Calculated properties

* Au atom occupying an Ru site in amorphous Ru₅₀Ta₅₀, mean across local environments, one per site: r2SCAN meta-GGA (remark: this method missed its lab check; a learned potential made the glass; only 1 site gave a value; sites were chosen for an easy hop of the host's atom) activation energy of the vacancy hop relative to Ru's own (barrier difference less binding) -0.56 eV
* Mo on Ru's site in amorphous Ru50Ti50, mean over sites: PBEsol on r2SCAN geometries (remark: the same calculation in r2SCAN missed its lab check; a learned potential made the glass; sites were chosen for an easy hop of the host's atom) activation energy of the vacancy hop relative to Ru's own (barrier difference less binding) -0.03 eV
* W atom occupying an Ru site in amorphous Ru₅₀Ta₅₀, mean across local environments, one per site: PBEsol on r2SCAN geometries (remark: the same calculation in r2SCAN missed its lab check; a learned potential made the glass; some hops don't start from their lowest state; only 2 sites gave a value; sites were chosen for an easy hop of the host's atom) activation energy of the vacancy hop relative to Ru's own (barrier difference less binding) -0.02 eV
* B on Ru's site in amorphous Ru50Ta50, mean over sites: RPBE on r2SCAN geometries (remark: the same calculation in r2SCAN missed its lab check; a learned potential made the glass; some hops differ from the host atom's; only 2 sites gave a value; sites were chosen for an easy hop of the host's atom) activation energy of the vacancy hop relative to Ru's own (barrier difference less binding) 0.38 eV
* In atom occupying an Ru site in amorphous Ru₅₀Ta₅₀, mean across local environments, one per site: r2SCAN meta-GGA (remark: this method missed its lab check; a learned potential made the glass; only 1 site gave a value; sites were chosen for an easy hop of the host's atom) activation energy of the vacancy hop relative to Ru's own (barrier difference less binding) -0.82 eV
* Mo atom occupying an Ru site in amorphous Ru₈₀P₂₀, mean across local environments, one per site: r2SCAN meta-GGA (remark: this method missed its lab check; a learned potential made the glass; sites were chosen for an easy hop of the host's atom) activation energy of the vacancy hop relative to Ru's own (barrier difference less binding) -0.37 eV
* Rh atom occupying an Ru site in amorphous Ru₇₂B₂₈, mean across local environments, one per site: PBEsol on r2SCAN geometries (remark: the same calculation in r2SCAN missed its lab check; a learned potential made the glass; sites were chosen for an easy hop of the host's atom) activation energy of the vacancy hop relative to Ru's own (barrier difference less binding) -0.29 eV
* W on Ru's site in amorphous Ru72B28, mean over sites: RPBE on r2SCAN geometries (remark: the same calculation in r2SCAN missed its lab check; a learned potential made the glass; other atoms move most in some hops; sites were chosen for an easy hop of the host's atom) activation energy of the vacancy hop relative to Ru's own (barrier difference less binding) -0.01 eV